DFT results

rev-vdW-DF2 predicts that AbA-BcB-CbC-BcB-stacked 4-layer WSe2 (registry given bottom first, anions in caps) (remark: not checked against measurements) has a mean electrostatic potential at layer 2's atoms minus layer 1's (from the bottom) of -42.0 mV, a mean electrostatic potential at layer 3's atoms minus layer 2's (from the bottom) of -1.0 mV and a mean electrostatic potential at layer 4's atoms minus layer 3's (from the bottom) of -9.8 mV.
r2SCAN+rVV10 gives a 5-layer stack of BN in Ab Bc Ab Ba Ab stacking (registry given bottom first, anions in caps) (remark: not checked against measurements) a mean electrostatic potential at layer 2's atoms minus layer 1's (from the bottom) of 139.0 mV, an electron transfer upward from layer 1 to layer 2 of -3.29 ×10¹² cm⁻², a mean electrostatic potential at layer 3's atoms minus layer 2's (from the bottom) of -115.3 mV, an electron transfer upward from layer 2 to layer 3 of 3.24 ×10¹² cm⁻², a mean electrostatic potential at layer 4's atoms minus layer 3's (from the bottom) of -2.9 mV and an electron transfer upward from layer 3 to layer 4 of -0.01 ×10¹² cm⁻².
optB86b-vdW gives a 5-layer stack of MoS2 in AbA BaB CbC BcB CbC stacking (registry given bottom first, anions in caps) (remark: not checked against measurements) a mean electrostatic potential at layer 2's atoms minus layer 1's (from the bottom) of 8.9 mV, a mean electrostatic potential at layer 3's atoms minus layer 2's (from the bottom) of 56.9 mV, a mean electrostatic potential at layer 4's atoms minus layer 3's (from the bottom) of 0.0 mV and a mean electrostatic potential at layer 5's atoms minus layer 4's (from the bottom) of -7.6 mV.
r2SCAN+rVV10 predicts that a 5-layer stack of WS2 in AbA BcB CbC BaB AbA stacking (registry given bottom first, anions in caps) (remark: not checked against measurements) has a mean electrostatic potential at layer 2's atoms minus layer 1's (from the bottom) of -47.0 mV, an electron transfer upward from layer 1 to layer 2 of 1.65 ×10¹² cm⁻², a mean electrostatic potential at layer 3's atoms minus layer 2's (from the bottom) of 0.0 mV, an electron transfer upward from layer 2 to layer 3 of -0.06 ×10¹² cm⁻², a mean electrostatic potential at layer 4's atoms minus layer 3's (from the bottom) of -55.3 mV and an electron transfer upward from layer 3 to layer 4 of 1.69 ×10¹² cm⁻².
rev-vdW-DF2 gives 4L-MoSe2 in the AbA/BaB/AbA/BaB stacking configuration (registry given bottom first, anions in caps) (remark: not checked against measurements) a mean electrostatic potential at layer 2's atoms minus layer 1's (from the bottom) of 9.7 mV, a mean electrostatic potential at layer 3's atoms minus layer 2's (from the bottom) of 0.0 mV and a mean electrostatic potential at layer 4's atoms minus layer 3's (from the bottom) of -9.7 mV.